Within HSE, MgHgZn2Se2S2 (space group Cm) is found to have a ΔEf of -0.88 eV/atom. Mn2Co2PdPt5Ni6 (space group Fmm2) was studied in PET-OMat-S (machine-learned potential), where its B0 equals 179 GPa.